- (010) monoclinic GeMo2Si5V surface [Cm], 9.0 Å thick: LDA (remark: doubtful: it includes the strain energy of another functional's geometry) surface energy 2.36 J/m²
- Zn2SSe [R3m]: r²SCAN lattice constant a 3.906 Å, lattice constant c 38.33 Å
- cubic CdO8Rh4Zn [F-43m]: SevenNet-l3i5 (machine-learned potential) bulk modulus 163 GPa
- tetragonal Pd4S (tetrapalladium sulfide) [P-421c], (100) facet, 7.8 Å thick: CHGNet 0.3.0 (machine-learned potential) surface energy 0.70 J/m²